Calculated properties

compound  system  method  remark  size of the quadrupole coupling C_Q of ¹⁷O (mean over 24 sites) [MHz]  size of the quadrupole coupling C_Q of ¹⁷O (lowest of 24 sites) [MHz]  size of the quadrupole coupling C_Q of ¹⁷O (highest of 24 sites) [MHz]  scatter (1σ) of the size of the quadrupole coupling C_Q of ¹⁷O (over 24 sites) [MHz]  size of the quadrupole coupling C_Q of ¹⁷O (mean over the 4 sites where it's bonded to 2 Ga and 1 Zn) [MHz]  size of the quadrupole coupling C_Q of ¹⁷O (mean over the 5 sites where it's bonded to 1 Ga and 2 Zn) [MHz]
amorphous In-Ga-Zn oxide (In:Ga:Zn = 1:3:6)  O atom (of those within 4 Å) whose 1s level changes most at an O vacancy holding one H (charge +1)  LAK on r2SCAN geometries  such values missed their lab check; a learned potential made the glass; some sites include a lasting rearrangement of the glass  3.59  1.73  5.47  1.22  4.56  4.61